Computed values

Task: estimate the HSE06 result for an O vacancy close to the o-Hf0.5Zr0.5O2(100)/a-Al2O3 heterointerface (4.2 Å from interface 1 in a-Al2O3, coordinated by 3 Al) (remark: one site in one model; a metastable level; not converged with the cell's size; a lower structure may be missing; this method missed its lab check; includes rebonding).
Answer: optical (+2 → +1) transition level above the o-Hf0.5Zr0.5O2 VBM 5.59 eV, energy gained by relaxing the defect in charge state +1 from the geometry of charge state +2 1.76 eV, optical (+1 → +2) transition level above the o-Hf0.5Zr0.5O2 VBM 1.42 eV, energy gained by relaxing the defect in charge state +2 from the geometry of charge state +1 2.41 eV and total mass-weighted displacement, +2/+1 8.3 amu^½ Å